Simulation summary

Calculations on La1 Nb1 S6 Sc2 (P2_1/c) with r²SCAN+rVV10 yield a volume of 21.3 Å³/atom.
With r²SCAN+U, we obtain for F6 Fe1 Mn1 (P2/c) a spin polarisation of a current along its best direction of 0.00 %, a largest altermagnetic splitting of 0.00 eV, a mean altermagnetic splitting of 0.000 eV and a lead of the best altermagnetic order over the best other of -13.8 meV per magnetic atom.
With DFT-r2SCAN, we obtain for a (010) slab of Mn3 Pd1 (Immm) a surface energy of 1.67 J/m2.
Calculations on Ca2 O4 Zr1 (Cmmm) (spin polarisation off) with DFT-r2SCAN yield a volume of 15.2 Å³/atom.